Simulation summary

Q: What does RPBE give for B diffusion along the (10-11)[1-210] symmetric tilt grain boundary in hcp Ru (remark: the same calculation in r2SCAN missed its lab check)?
A: The segregation energy from the energetically most favorable site in bulk ruthenium (negative if exothermic) is -0.47 eV.